Calculated properties

pristine (0001) facet of Co, ordered monolayer of the phosphonic acid C8H19O3P (R-PO(OH)2 → RPO3H* + ½ H2, R = octyl), areal density 3.17 nm⁻², 1-molecule supercell | rev-vdW-DF2 (remark: not checked against measurements; uncertain by about 0.2 μB) | change in the ferromagnetic slab's spin moment on coating: 0.1 μB per molecule